With ωB97M-V//ωB97X-D3(BJ), we obtain for cleavage of free COS⁺ into CO and S with the charge retained on the S fragment (remark: not checked against measurements) a dissociation energy at 0 K of 2.51 eV.

With ωB97M-V//ωB97X-D3(BJ), we obtain for the gas-phase dissociation MoO2(acac)2⁺ → MoO2(acac)⁺ + acac (acac: acetylacetonato) (remark: not checked against measurements) a dissociation energy at 0 K of 2.21 eV.

Calculations on Cl atom loss from gas-phase PtCl(CO)⁻ to give Pt(CO)⁻ with ωB97M-V//ωB97X-D3(BJ) (remark: not checked against measurements; unsure, as CCSD(T) disagrees) yield a dissociation energy at 0 K of 5.66 eV.

With ωB97M-V//ωB97X-D3(BJ), we obtain for the gas-phase dissociation Co(acac)⁺ → Co + acac⁺ (rearranged) (acac: acetylacetonato) (remark: not checked against measurements) a dissociation energy at 0 K of 5.60 eV.

Calculations on the gas-phase dissociation InEt2Cl⁺ → InEtCl⁺ + C2H5 with ωB97M-V//ωB97X-D3(BJ) (remark: not checked against measurements) yield a dissociation energy at 0 K of 0.90 eV.

Calculations on the gas-phase dissociation TiCl4(NMe3)⁻ → TiCl3(NMe3)⁻ + Cl with ωB97M-V//ωB97X-D3(BJ) (remark: not checked against measurements; far from the other functionals) yield a dissociation energy at 0 K of 4.13 eV.

With ωB97M-V//ωB97X-D3(BJ), we obtain for the gas-phase dissociation CF3CF=CHF⁺ → CF3CCHF + F⁺ (parent molecule: (Z)-1,2,3,3,3-pentafluoropropene) (remark: not checked against measurements) a dissociation energy at 0 K of 12.28 eV.

With ωB97M-V//ωB97X-D3(BJ), we obtain for the gas-phase dissociation Ni(MeCp)(OH)⁺ → Ni(MeCp)⁺ + OH (remark: not checked against measurements; spin-contaminated; a ground state's spin is unsure) a dissociation energy at 0 K of 2.89 eV.